{"formula": "amorphous In-Zn oxide (In:Zn = 1:1)", "case": "In atom (bonded to 6 O at 2.10 to 2.39 Å), defect-free, quenched sample 6", "xc": "r2SCAN", "remark": "such values missed their lab check, which had only other elements; a learned potential made the glass; the sign means little, as η is near 1", "C_Q (e²qQ/h) of ¹¹⁵In [MHz]": -173, "asymmetry parameter η of the electric field gradient tensor": 0.99}
{"formula": "a-InZnO (In:Zn = 5:1)", "case": "In atom (bonded to 5 O and 1 H; to 5 O without the defect; 1.98 Å from the defect) at an O vacancy with one H 4.1 Å away (charge +1; as H on metal; the missing O was bonded to 4 In; the metals nearest to the vacant site are In at 2.2 Å, In at 2.3 Å, In at 2.5 Å, In at 2.7 Å and Zn at 2.9 Å)", "xc": "r2SCAN", "remark": "not checked against measurements; a learned potential made the glass; without the cell's charged background, about 0.2 eV higher per unit of positive charge; with the core hole its sign may differ", "initial-state In 1s core-level shift (CLS) from the mean In binding energy in the defect-free film [eV]": 0.51, "In 1s binding energy shift in the initial-state approximation, relative to the same atom without the defect [eV]": 0.49}
{"formula": "α-Al2O3", "sg": "R-3c", "case": "Ta on Al's site, charge -3, spin 1/2, about C1 symmetry, nucleus: O with 3 Al at 1.75 to 1.89 Å and 1 Ta at 2.10 Å, 2.1 Å from the atom with the most spin", "xc": "DD-PBE0 on HSE06 geometries", "remark": "this charge is never the stable one", "isotropic part of the ¹⁷O hyperfine tensor [MHz]": -1.33, "anisotropic part b of the ¹⁷O hyperfine interaction (A∥ = a_iso + 2b) [MHz]": -7.51, "¹⁷O CQ [MHz]": 2.60, "spin density integrated over the atom's Voronoi cell [electrons]": 0.064}
{"formula": "near-interface oxygen vacancy at Al2O3/4H-SiC(0001)", "case": "a-Al2O3/4H-SiC(000-1) C-face, interface 2, 1.8 Å into the a-Al2O3, site bonded to 3 Al", "xc": "r2SCAN", "remark": "one site in one model; the same calculation in HSE06 missed its lab check", "trap energy ET − EV for the +1/0 transition, with EV of 4H-SiC [eV]": 0.75}
{"formula": "a-InGaO (In:Ga = 1:2)", "case": "O atom (bonded to 2 In and 1 Ga; 2.48 Å from the defect) at interstitial H (charge -1; as H on metal; nearest metals Ga at 1.6 Å, In at 1.9 Å, Ga at 2.9 Å, Ga at 3.3 Å and In at 3.6 Å)", "xc": "LAK on r2SCAN geometries", "remark": "such values missed their lab check; a learned potential made the glass; usually not the lowest form at this charge", "electric quadrupole coupling constant C_Q of the O-17 nucleus [MHz]": 5.46}
{"formula": "gas-phase ligand exchange CoCl2 + Al(N(CH3)2)3 → Co(N(CH3)2)Cl + Al(N(CH3)2)2Cl", "xc": "transition-state theory with Eckart tunneling on ωB97M-V//ωB97X-D3(BJ)", "remark": "not checked against measurements; in ωB97M-V at 300 °C it's limited by collisions, so only an upper bound; part of the path wasn't followed, so the barrier may be higher; overstated, as the saddle lies below the reactants; the pair may be trapped as a complex", "log10 of the per-collision reaction probability at 100 °C in the high-pressure limit": 0.0, "log10 of the per-collision reaction probability at 200 °C in the high-pressure limit": 0.0, "log10 of the per-collision reaction probability at 300 °C in the high-pressure limit": 0.0, "log10 of the per-collision reaction probability at 400 °C in the high-pressure limit": 0.0}
{"formula": "gas-phase formation of AlH2(CH3) and GeH3CH3 from AlH(CH3)2 and GeH4 via ligand exchange", "xc": "PW6B95-D3(BJ)//ωB97X-D3(BJ)", "remark": "not checked against measurements", "enthalpy of reaction at 298 K [kJ/mol]": 17.2}
{"formula": "W(110) + 10.6 Br/nm² (adsorbed on the bare surface)", "case": "cell area 0.85 nm²", "xc": "r2SCAN+rVV10", "remark": "from a provisional projection", "⟨ICOHP⟩ of intact W–W back bonds, before modification, surface W sites taking up 2 added Br [eV]": -2.60, "mean ICOHP of the intact W–W back bonds after modification, for surface W bonded to 2 added Br [eV]": -2.40}
{"formula": "the gas-phase oxidative addition RhCl(CO)2 + SiHCl3 → RhH(SiCl3)Cl(CO)2", "xc": "CCSD(T)//ωB97X-D3(BJ)", "remark": "the same calculation in ωB97M-V missed its lab check on transition metals' reaction enthalpies", "enthalpy of reaction at 298 K [kJ/mol]": -96.7}
{"formula": "CdTe (F-43m) with Na on 6.25% of the Cd sites (9.0×10²⁰ cm⁻³)", "case": "periodic array of neutral dopants, at the undoped r2SCAN+rVV10 lattice, no spin-orbit coupling", "xc": "r2SCAN", "remark": "the same calculation in HSE06 missed its lab check", "theoretical dopant-induced band-gap change ΔEg between host-derived band edges [eV]": 0.132}
{"formula": "hafnium(IV) silicate", "sg": "I41/amd", "case": "Zr_Si, under the most favourable growth conditions for the dopant, Δμ_Zr = -1.96 eV and Δμ_Si = -0.01 eV relative to the elemental phases", "xc": "r2SCAN with HSE06 band edges", "remark": "not converged with the cell's size; an unsure finite-size correction; not checked against measurements", "formation energy at the VBM for charge state +4 [eV]": 1.16, "formation energy at the VBM for charge state +3 [eV]": 1.11, "formation energy at the VBM for charge state -4 [eV]": 30.01}
{"formula": "Co(CO)3(NO)* → Co(CO)3* + NO* on CH3CH(CH2)CH3-precovered (2.2 nm⁻²) Al/Co-terminated CoAl(110)", "case": "A = 0.91 nm²", "xc": "harmonic transition-state theory on r2SCAN+rVV10//rev-vdW-DF2", "remark": "the same calculation in rev-vdW-DF2 missed its lab check on clean surfaces' barriers; the layer rearranges into a higher form than its reference, and a lower one may exist; the barrier may be far too high, as the top wasn't joined to the reactant; no saddle, as the path falls straight to the products; the slab's lower magnetic state isn't used; may be too fast, as any rise to the separated fragments isn't counted", "log10(sr) at 300 °C, with sr the reactive sticking coefficient without blocking by the layer": 0.0}
{"formula": "reaction of H3O⁺(aq) with the TiO2 model cluster Ti(OH)3-OTi(OH)3 that hydrolyzes the Ti–O bond", "case": "hydrolysis in 1 M etchant with 4 extra explicit solvent waters", "xc": "ωB97M-V/SMD//B3LYP-D4", "remark": "this method missed its lab check; includes the metal's uptake of water; the metal may hold too few waters; forms with a further bridge, which can be much lower, were left out", "E_elec(RC) rel. to isolated reactants [kJ/mol]": -115.6, "electronic barrier to Ti–O bond scission measured from the separated reactants [kJ/mol]": -66.5, "electronic energy of the exit-channel complex relative to the separated-reactant asymptote [kJ/mol]": -78.6}
{"formula": "oxygen vacancy near the a-Al2O3/a-SiO2 interface", "case": "at a depth of 3.2 Å in amorphous Al2O3 from interface 2, 3-fold coordinated by Al", "xc": "HISS", "remark": "one site in one model; one charge is only metastable; the glass itself may hold the carrier; the same calculation in HSE06 missed its lab check", "E(0/-1) − EV, with EV of amorphous Al2O3 [eV]": 6.57}
{"formula": "the reaction CNH* → CN* + H* on Si/Ti-terminated Ti5Si3(0001)", "xc": "rev-vdW-DF2", "remark": "this method missed its lab check; the program warned about an electronic state; an adsorbed atom has sunk below the surface", "barrier height from the adsorbed reactant to the transition state [eV]": 0.03}
{"formula": "B on Ti's site in amorphous TiB2", "case": "mean over sites", "xc": "RPBE on r2SCAN geometries", "remark": "not checked against measurements; a learned potential made the glass; some hops don't start from their lowest state; some hops differ from the host atom's; some hops end in hardly any well; only 2 sites gave a value; sites were chosen for an easy hop of the host's atom", "relative activation energy for vacancy hopping vs Ti (barrier difference less binding) [eV]": -0.83}
{"formula": "nickel", "sg": "Fm-3m", "case": "one boron atom captured by a single vacancy, ferromagnetic state, B–Ni coordination number 8", "xc": "RPBE", "remark": "not checked against measurements", "binding energy of interstitial boron to the vacancy excluding ZPE (positive for attraction) [eV]": 0.71, "ZPE-corrected binding energy of interstitial boron to the vacancy (positive for attraction) [eV]": 0.78}
{"formula": "zinc-blende-type ZnO alloyed with Co at a cation fraction of 8.33%", "case": "cell and ions relaxed to zero stress, single Zn44Co4O48 SQS cell", "xc": "HSE06 on r2SCAN+rVV10 geometries", "remark": "not checked against measurements; an electronic state is unsure", "VBM relative to wurtzite, aligned at the anions [eV]": -0.08, "CBM relative to wurtzite CBM (aligned at the anions) [eV]": -0.11}
{"formula": "amorphous In-Ga-Zn oxide (In:Ga:Zn = 10:1:1)", "case": "O atom (bonded to 2 In and 2 Zn; 2.45 Å from the defect) at an O vacancy holding one H (charge -1; as H on metal; the missing O was bonded to 4 In; nearest metals In at 2.0 Å, In at 2.0 Å, In at 2.5 Å, In at 2.5 Å and Zn at 3.4 Å)", "xc": "LAK on r2SCAN geometries", "remark": "such values missed their lab check; a learned potential made the glass; it may ionize in a larger cell; metals trap two of the electrons, and in HSE06 such forms are almost never as stable as charge +1", "electric quadrupole coupling constant C_Q of the O-17 nucleus [MHz]": -2.01}
{"formula": "freestanding (-111)-oriented monoclinic Hf0.5Zr0.5O2 (P21/c) thin film with a thickness of 6 cation layers", "case": "alternate hafnium and zirconium planes, bare faces, 1 calcium in place of hafnium and 1 oxygen vacancy per 44 Å² cell, dopants in the second cation layer", "xc": "r2SCAN+rVV10", "remark": "not checked against measurements; includes a move of the O vacancy to the surface", "E_sol(Ca) per Ca, rocksalt CaO absorbed, monoclinic HfO2 expelled [eV per Ca]": 0.582, "Δ(E_vac,near − E_vac,far) on doping (faces near to and far from the dopants) [eV]": -0.72}
{"formula": "aqueous reaction Si(NH2)2(OH)-NH2 + HF + HCl (Si–N cleavage, silicon nitride cluster model)", "case": "with 3 extra water molecules treated explicitly, 1 mol L⁻¹ preassembled etchant, via an associative pathway", "xc": "DLPNO-CCSD(T)/CBS//B3LYP-D4 plus ωB97M-V/SMD solvation", "remark": "this method missed its lab check", "relative free energy ΔG of the adduct INT3 at 25 °C with the separated reactants as reference [kJ/mol]": -99.8, "Gibbs free energy of TS4 (Si–F bond formation) relative to the separated reactants at 25 °C [kJ/mol]": -77.7, "G_rel of the 4th intermediate (adduct, 25 °C, separated reactants as reference) [kJ/mol]": -178.5, "Gibbs free energy of the fifth transition state (Si–N bond cleavage) relative to the separated reactants at 25 °C [kJ/mol]": -139.5, "product-complex free energy at 25 °C, referenced to the free reactants [kJ/mol]": -181.6}
{"formula": "bare Ru(0001)", "case": "band of the rock of CH3 bonded to C (the highest in wavenumber of 4 such; one mode per cell) at the reacting site after the step AlMe2(OiPr) → AlMe(OiPr)* + Me*, 1.0 nm² cell", "xc": "PBEsol", "remark": "not checked against measurements; the product may have lower forms", "infrared band strength per cell for out-of-plane polarisation [km/mol]": 0.5}
{"formula": "Al(CH3)2Cl* scission to Al(CH3)2* + Cl* on Al-terminated RuAl (100) precovered by 3.1 C5H5 (Cp) nm⁻²", "case": "A = 1.61 nm²", "xc": "optB88-vdW//rev-vdW-DF2", "remark": "the same calculation in rev-vdW-DF2 missed its lab check on clean surfaces' barriers; the barrier may be far too high, as the top wasn't joined to the reactant; no saddle, as the path falls straight to the products", "maximum energy along the proposed reaction path, relative to the adsorbed reactant [eV]": 0.73}
{"formula": "In on Si's site with added H near the SiO2/Si(001) interface, model 3", "case": "3.4 angstroms inside the silicon from interface 1", "xc": "r2SCAN", "remark": "one site in one model; one charge is only metastable; the passivant doesn't stay bonded at the defect; its rebonding leaves an atom further out short of a bond; its depth differs with its charge; the same calculation in HSE06 missed its lab check", "(0/-1) charge transition level above the Si VBM [eV]": 1.42, "(0/-2) charge transition level above the Si VBM [eV]": 1.14, "(-1/-2) charge transition level above the Si VBM [eV]": 0.87}
{"formula": "initially bare Cu2O(111), after replacing 4.8 O per nm² by 2 Cl each", "case": "reaction O(surface) + Cl2(g) → 2 Cl(surface) + 1/2 O2(g), cell area 1.24 nm²", "xc": "rev-vdW-DF2//r2SCAN+rVV10", "remark": "not checked against measurements; a rebuilt layer, which a real surface needn't reach", "ΔEr averaged over coverage from 0 to this value [eV]": -1.45}
{"formula": "a-GaZnO (Ga:Zn = 2:1)", "case": "O atom (of a hydroxyl; neighbours Zn at 1.98 Å (which has 4 O), Ga at 2.03 Å (5 O); H at 0.968 Å; 0.97 Å from the defect) at interstitial H (charge +1; as a hydroxyl; nearest metals Zn at 2.3 Å, Ga at 2.4 Å, Zn at 2.8 Å, Ga at 3.0 Å and Ga at 3.1 Å)", "xc": "r2SCAN", "remark": "not checked against measurements; a learned potential made the glass; without the cell's charged background, about 0.2 eV higher per unit of positive charge; with the core hole its sign may differ", "initial-state O 1s core-level shift (CLS) from the mean O binding energy in the defect-free film [eV]": 0.11, "O 1s binding energy shift in the initial-state approximation, relative to the same atom without the defect [eV]": 0.63}
{"formula": "CH3CH(CH3)OH* → CH3C(CH3)OH* + H* on acac-precovered Mo(110) (2.3 acac/nm²)", "case": "1.75 nm² cell, acac: acetylacetonate", "xc": "rev-vdW-DF2", "remark": "this method missed its lab check on clean surfaces' barriers; the layer has a lower arrangement that the search missed; the barrier may be too high, as the path starts above the reactants' lowest state", "barrier height from the adsorbed reactant to the transition state [eV]": 1.22, "Ea,app (from the gas-phase reactant) [eV]": 0.60}
{"formula": "amorphous Ga2O3", "case": "Ga atom (bonded to 4 O at 1.84 to 1.96 Å), defect-free, quenched sample 5", "xc": "r2SCAN", "remark": "such values missed their lab check; a learned potential made the glass", "⁷¹Ga QCC (C_Q) [MHz]": 16.3, "asymmetry parameter η of the electric field gradient tensor": 0.46}
{"formula": "RuTi", "sg": "Pm-3m", "case": "Os on Ru's site, rich limits set by the pure elements or spontaneous vacancies, ignoring other compounds", "xc": "RPBE on r2SCAN geometries", "remark": "not checked against measurements", "solution energy of Os under Ru-rich conditions, relative to bulk Os [eV]": 0.10, "solution energy of Os under Ti-rich conditions, relative to bulk Os [eV]": -1.38}
{"formula": "rhodium monosilicide", "sg": "Pnma", "case": "isolated [100] wire in vacuum, 0.94 nm in diameter,, 28-atom Rh14Si14 repeat unit, axial transport at 300 K", "xc": "RPBE on rescaled r2SCAN geometries", "remark": "not checked against measurements; partly reconstructed from the ideal cut", "G_ball (ΔEF = -0.2 eV) [G₀]": 2.56, "G_ball (ΔEF = -0.1 eV) [G₀]": 1.31, "G_ball (ΔEF = +0.1 eV) [G₀]": 2.91, "G_ball (ΔEF = +0.2 eV) [G₀]": 1.90}
{"formula": "a single Mg adatom at an A step (with a square microfacet) of Pd(111)", "xc": "transition-state theory on r2SCAN+rVV10 with PBEsol's prefactor", "remark": "this method missed its lab check on barriers; the slab's magnetism may be an artefact", "step-down hop rate per path at 25 °C [s⁻¹]": 1300, "step-down hop rate per path at 100 °C [s⁻¹]": 96000, "step-down hop rate per path at 250 °C [s⁻¹]": 1.3e+07, "step-down hop rate per path at 400 °C [s⁻¹]": 2e+08}
{"formula": "Pca2₁ HfO2 with Y on 3.12% and P on 3.12% of the cation sites", "case": "stress-free, one SQS (Hf30YPO64), homogeneous switching, polar layers become spacers and spacers become polar", "xc": "r2SCAN+rVV10", "remark": "not checked against measurements; another path to the same state is lower", "ΔEsw (switching barrier) [meV per formula unit]": 95.6}